Q: What does RPBE at r2SCAN's lattice give for P on Ge's site next to P on Si's site in zinc-blende SiGe (F-43m) (an ordered alloy, charge +1, C3v symmetry)?
A: The mean phosphorus–silicon neighbour distance (3 neighbours), defect's P nearest to Si, 64-site cell, single-k-point sampling is 2.315 Å and the mean phosphorus–germanium neighbour distance (3 neighbours), defect's P nearest to Ge, 64-site cell, single-k-point sampling is 2.400 Å.